DFT results

With PBE0-D3(BJ) on r2SCAN+rVV10 geometries, we obtain for one N2 molecule in amorphous phase of LaAlO3 (energetically preferred site in one glass model, centered 2.17 Å from the nearest atom of the unperturbed network, closest approach N–O at 2.69 Å) (remark: not checked against measurements; a learned potential made the glass; bonds of the glass change; counted from a lower form of the glass) an insertion energy (from the gas phase, negative when bound) of 0.51 eV.

With RPBE on r2SCAN geometries, we obtain for the Sc_Ni defect in Ni2Al3 (#164) (element-rich limits at μ_i = μ_i(pure element) or where a vacancy formation energy reaches zero, other compounds neglected) (remark: not checked against measurements; may not be converged with the cell's size) a Sc impurity formation energy in the Ni-rich limit, referenced to bulk Sc of 3.11 eV and a Sc impurity formation energy in the Al-rich limit, referenced to bulk Sc of 1.62 eV.

Calculations on the Cd_Ta defect in TaC (#225) (element-rich limits at μ_i = μ_i(pure element) or where a vacancy formation energy reaches zero, other compounds neglected) with RPBE on r2SCAN geometries (remark: not checked against measurements) yield a Cd impurity formation energy in the Ta-rich limit, referenced to bulk Cd of 4.36 eV and a Cd impurity formation energy in the C-rich limit, referenced to bulk Cd of 3.95 eV.

Calculations on iodine trapped by the nitrogen vacancy in HfN (#225) (I neighboring 6 Hf and 12 N, vacancy creation included, reference states: I2(g) for added I, elemental nitrogen for removed N) with r2SCAN+rVV10 on rescaled r2SCAN geometries (remark: not checked against measurements; the small cell strains the trapped impurity, raising its energy) yield a solution energy without ZPE correction of 11.79 eV and an energy of dissolution (r2SCAN ZPVE included) of 11.82 eV.